r2SCAN run on Pd2AuBi2 (Immm) finished: n(Bi 6p) per atom summed over filled states = 3.1, occupied Bi 6p band centre relative to EF = -3.43 eV